Computed values

| Formula | Space group | System | Functional | Remark | Result |
|---|---|---|---|---|---|
| Pt3TeSe5 | - | Bi substituting for Te in a sheet, 1 in 4 | r2SCAN+SOC | doubtful | E_vac − E_F 5.52 eV |
| V₂MnPd₆ | C2/m | - | vdW-DF-C09 | doubtful | calculated energy band gap 0.00 eV |